Simulation summary

According to r2SCAN, Tb2Cu(SO4)2(TeO3)2 (P-1) (remark: 4f levels left out) has a convex hull distance ΔE_hull of 0.0 meV per atom, a volumetric mass density of 5.45 g/cm^3, a M_tot (excl. 4f) of 0.00 μB per formula unit and a formation energy E_f calculated with spin–orbit coupling (SOC) of -1.986 eV atom⁻¹.